DFT results

Crystal	Space group	System	Theory	Remark	Emission width at 0 K (electron capture at charge 0) [eV]	Emission width at 0 K (hole capture at charge -1) [eV]
diamond cubic silicon	Fd-3m, No. 227	fluorine-carbon pair (F_i–C_i), net spin 1 μB at charge 0 and 0 μB at charge -1	DD-r²SCAN	such values missed their lab check	0.14	0.14